DFT results

With r2SCAN, we obtain for SrLa8Zr7N16 in P-1, #2 a ΔHf of -1.67 eV per atom.

Calculations on Ba8ScHf3Ta4O24 in P4/mmm, #123 with r2SCAN yield a volume of 14.1 Å³/atom.